| Compound | Symmetry | Functional | Superconducting temperature at other mu star (0.10) [K] | Superconducting temperature at other mu star (0.16) [K] |
|---|---|---|---|---|
| Zr4CO | Pnc2 | r2SCAN meta-GGA | 6.1 | 2.9 |
| Hf3Cu4Si2 | P-62m | r2SCAN meta-GGA | 0.00 | 0.00 |